DFT results

r2SCAN meta-GGA gives an O atom (neighbours Ga at 1.87 Å (which has 4 O), Ga at 1.93 Å (6 O), Ga at 1.94 Å (3 O); 2.72 Å from the defect) at an O vacancy with one H 3.0 Å away (charge -1; as H on metal; the missing O was bonded to 3 Ga; the metals nearest to the vacant site are Ga at 1.5 Å, Ga at 1.8 Å, Ga at 2.3 Å, Ga at 3.2 Å and Ga at 3.5 Å) in amorphous Ga2O3 (remark: not checked against measurements; a learned potential made the glass; metals trap two of the electrons; without the cell's charged background, about 0.2 eV higher per unit of positive charge; with the core hole its sign may differ) an O 1s XPS binding energy shift (initial-state approximation) referenced to the mean of all O sites in the defect-free film of -0.04 eV and an initial-state contribution to the O 1s binding energy shift, referenced to the same atom with no defect present of -0.59 eV.
r2SCAN meta-GGA predicts that an O atom (bonded to 1 In and 2 Zn; 2.51 Å from the defect) at an O vacancy holding one H (charge -1; as H on metal; the missing O was bonded to 2 In, 1 Ga and 1 Zn; nearest metals Ga at 2.1 Å, In at 2.2 Å, Zn at 2.2 Å, In at 2.4 Å and Zn at 3.2 Å) in a-InGaZnO (In:Ga:Zn = 1:3:2) (remark: not checked against measurements; a learned potential made the glass; it may ionize in a larger cell; metals trap two of the electrons, and in HSE06 such forms are almost never as stable as charge +1; without the cell's charged background, about 0.2 eV higher per unit of positive charge; with the core hole its sign may differ) has an O 1s XPS binding energy shift (initial-state approximation) referenced to the mean of all O sites in the defect-free film of -0.47 eV and an initial-state contribution to the O 1s binding energy shift, referenced to the same atom with no defect present of -0.23 eV.
r2SCAN meta-GGA gives an O atom (bonded to 3 In and 1 Ga; 3.75 Å from the defect) at an O vacancy with one H 3.4 Å away (charge -1; as H on metal; the missing O was bonded to 3 In and 1 Ga; the metals nearest to the vacant site are In at 1.5 Å, In at 2.0 Å, Ga at 2.2 Å, In at 3.3 Å and Ga at 3.6 Å) in amorphous In-Ga oxide (In:Ga = 1:1) (remark: not checked against measurements; a learned potential made the glass; metals trap two of the electrons, and in HSE06 such forms are almost never as stable as charge +1; without the cell's charged background, about 0.2 eV higher per unit of positive charge; with the core hole its sign may differ) an O 1s XPS binding energy shift (initial-state approximation) referenced to the mean of all O sites in the defect-free film of 0.20 eV and an initial-state contribution to the O 1s binding energy shift, referenced to the same atom with no defect present of -0.15 eV.
r2SCAN meta-GGA predicts that an O atom (bonded to 3 Ga; 3.16 Å from the defect) at an O vacancy (charge 0; the missing O was bonded to 3 Ga; nearest metals Ga at 1.5 Å, Ga at 1.5 Å, Ga at 3.4 Å, Ga at 3.7 Å and Ga at 3.7 Å) in indium gallium oxide (amorphous, 1 In per 5 Ga) (remark: not checked against measurements; a learned potential made the glass; includes a lasting rearrangement of the glass; with the core hole its sign may differ) has an O 1s XPS binding energy shift (initial-state approximation) referenced to the mean of all O sites in the defect-free film of 0.62 eV and an initial-state contribution to the O 1s binding energy shift, referenced to the same atom with no defect present of 0.53 eV.
r2SCAN meta-GGA gives an O atom (bonded to 1 In and 2 Ga; 3.93 Å from the defect) at an O vacancy holding one H (charge -1; as H on metal; the missing O was bonded to 3 In; nearest metals In at 1.9 Å, In at 2.2 Å, In at 2.2 Å, Zn at 3.5 Å and Zn at 3.5 Å) in a-InGaZnO (In:Ga:Zn = 3:1:2) (remark: not checked against measurements; a learned potential made the glass; it may ionize in a larger cell; metals trap two of the electrons, and in HSE06 such forms are almost never as stable as charge +1; includes a lasting rearrangement of the glass; without the cell's charged background, about 0.2 eV higher per unit of positive charge; with the core hole its sign may differ) an O 1s XPS binding energy shift (initial-state approximation) referenced to the mean of all O sites in the defect-free film of 0.61 eV and an initial-state contribution to the O 1s binding energy shift, referenced to the same atom with no defect present of -0.13 eV.
r2SCAN meta-GGA gives an O atom (bonded to 1 In and 2 Ga; 3.80 Å from the defect) at an O vacancy holding one H (charge +1; as H on metal; the missing O was bonded to 1 In, 1 Ga and 1 Zn; nearest metals Ga at 1.9 Å, In at 2.1 Å, Zn at 2.2 Å, Ga at 3.5 Å and Zn at 3.6 Å) in a-InGaZnO (In:Ga:Zn = 1:4:1) (remark: not checked against measurements; a learned potential made the glass; without the cell's charged background, about 0.2 eV higher per unit of positive charge; with the core hole its sign may differ) an O 1s XPS binding energy shift (initial-state approximation) referenced to the mean of all O sites in the defect-free film of 0.07 eV and an initial-state contribution to the O 1s binding energy shift, referenced to the same atom with no defect present of 0.04 eV.
r2SCAN meta-GGA predicts that an O atom (bonded to 3 In; 3.84 Å from the defect) at an O vacancy holding one H (charge -1; as H on metal; the missing O was bonded to 3 In; nearest metals In at 1.8 Å, In at 2.2 Å, In at 2.2 Å, In at 2.9 Å and In at 3.6 Å) in a-InGaZnO (In:Ga:Zn = 10:1:1) (remark: not checked against measurements; a learned potential made the glass; it may ionize in a larger cell; metals trap two of the electrons, and in HSE06 such forms are almost never as stable as charge +1; without the cell's charged background, about 0.2 eV higher per unit of positive charge; with the core hole its sign may differ) has an O 1s XPS binding energy shift (initial-state approximation) referenced to the mean of all O sites in the defect-free film of -0.29 eV and an initial-state contribution to the O 1s binding energy shift, referenced to the same atom with no defect present of -0.26 eV.
r2SCAN meta-GGA predicts that an O atom (bonded to 2 Ga and 1 Zn; 3.83 Å from the defect) at interstitial H (charge -1; as a hydroxyl; nearest metals Ga at 2.4 Å, Ga at 2.6 Å, Ga at 2.9 Å, Zn at 3.0 Å and Ga at 3.1 Å) in gallium zinc oxide (amorphous, 2 Ga per 1 Zn) (remark: not checked against measurements; a learned potential made the glass; metals trap two of the electrons; without the cell's charged background, about 0.2 eV higher per unit of positive charge; with the core hole its sign may differ) has an O 1s XPS binding energy shift (initial-state approximation) referenced to the mean of all O sites in the defect-free film of 0.56 eV and an initial-state contribution to the O 1s binding energy shift, referenced to the same atom with no defect present of 0.04 eV.